Within DFT (LDA), AuSnSb [F-43m, #216] is found to have a bulk modulus of 85 GPa.

IrAl5 [P4/mmm] was studied in DFT-PBEsol, where its density of states within about 0.2 eV of the Fermi level equals 0.333 states/eV per atom.

MoWGe4 [Cmmm, #65] (at 4 GPa) was studied in DFT-r2SCAN, where its density of states within about 0.2 eV of the Fermi level equals 0.168 states/eV per atom.

Within MACE-MPA-0 (machine-learned potential), Co6PtNi [Pmm2, #25] is found to have a lowest optical phonon at the zone centre (negative if imaginary) of 88.66 cm⁻¹.

Within SevenNet-l3i5 (machine-learned potential), Au5In [P-62m, #189] is found to have a formation energy of -0.09 eV per atom.

Within DFT (LDA), RuNiCu5Al [Pmm2, #25] is found to have a density of states within about 0.2 eV of the Fermi level of 0.767 states/eV per atom.

Co7Sn [Fm-3m] was studied in DFT-PBEsol, where its density equals 9.601 g/cm³, its mean distance to the nearest neighbour equals 2.533 Å, its lattice constant a equals 7.163 Å and its mean distance from the Co site to its 12 nearest neighbours equals 2.533 Å.

Within revTPSS, MgPb3S2SeTe [I4mm, #107] (remark: doubtful: it includes the strain energy of another functional's geometry) is found to have a formation energy of -0.64 eV per atom.

Within r2SCAN+rVV10, C2H6Te2 [P2_12_12_1, #19] is found to have a mean electron effective mass of 1.00 electron masses.

Within DFT-PBEsol, Mo2IrNiSi2 [F-43m] (at 8 GPa) is found to have a density of states within about 0.4 eV of the Fermi level of 0.908 states/eV per atom.

Within r2SCAN+rVV10, TiSe2 [R-3m] (at 8 GPa) is found to have a density of states within about 0.2 eV of the Fermi level of 0.293 states/eV per atom and a mean Fermi velocity of 4.896 10⁵ m/s.

Within DFT-PBEsol, hexagonal gadolinium oxide (+1.6% biaxial strain in the (11-20) plane, other dimensions held) is found to have a mean electron effective mass of 2.95 electron masses.